Calculated properties

crystal & symmetry & functional & density of electronic states g(E) within roughly 0.2 eV on either side of the Fermi level [states/eV per atom] & G_Hill [GPa] & Young's modulus (Voigt–Reuss–Hill average) [GPa] & c11 [GPa] & c12 [GPa] & c44 [GPa] \\
\hline
BiCu4Pd & F-43m, #216 & PBEsol & 0.401 & 30.03 & 83.94 & 170.7 & 119.1 & 33.22 \\